r2SCAN meta-GGA predicts that LaYS3 (space group P21/m) has a G-modulus of 37 GPa and an E-modulus of 96 GPa.
r2SCAN+rVV10 gives Ni2MnTe3 (space group P21/m) an E_exfol of 25.3 meV Å⁻².
r2SCAN meta-GGA predicts that ordered Cd0.5Zn0.5S (space group P-4m2) has a G-modulus of 24 GPa and an E-modulus of 65 GPa.
DFT (PBEsol) predicts that Bi16FeSn15O56 (space group C2/m) (remark: the magnetic order is undecided) has a magnetization M of 0.0 μB per atom.
r2SCAN meta-GGA predicts that Tb3Cu2Ge4 (space group C2/m) has a bulk modulus B0 of 95 GPa.
r2SCAN+rVV10 gives Co6C13O12S2 (space group Cc) a G-modulus of 5 GPa and an E-modulus of 13 GPa.
r2SCAN+rVV10 gives Ba2SbH (space group P4/nmm) a volume per atom of 32 Å³/atom.
r2SCAN meta-GGA predicts that a Cl_i center in SrMg8Ga4 (space group I4/mmm) has an E_bind (single Cl interstitial) of 1.87 eV, a change in cell volume induced by one extra chlorine atom of 22.1 Å^3 and a M_tot(host cell + one Cl atom) − M_tot(host cell) of 0.00 μ_B.
HSE06+D3 predicts that AlSe (space group R-3m) has an E_form of -0.8 eV atom⁻¹.
r2SCAN meta-GGA gives CsAsSe3 (space group P21) a magnetization M of 0.0 μB per atom.
r2SCAN meta-GGA predicts that Bi12CoTa3O28 (space group P1) has a D_calc of 9.24 g/cm^3, an E_hull (compound itself excluded from the hull) of 41 meV per atom and an atomization energy per atom of 4.78 eV atom⁻¹.
DD-r2SCANH with spin-orbit coupling gives ZnInAsSe (space group R3m) a calculated E_gap of 1.1 eV.
r2SCAN meta-GGA predicts that Ta3Mo2Os (space group Cmmm) has a volume per atom of 16 Å³/atom.
DFT (PBEsol) predicts that Zr3Ge2 (space group P4/mbm) has a magnetization M of 0.0 μB per atom.
r2SCAN meta-GGA predicts that the (10-10) surface of Ti3Ni4Ga2 (space group P-3m1) (no spin) has a surface formation energy of 2.1 J/m2.
HSE06 hybrid DFT gives ordered Mg0.8Hg0.2S (space group Cmc21) a calculated minimum vertical gap between the valence and conduction bands of 3.38 eV and a calculated band gap including spin-orbit coupling of 3.36 eV.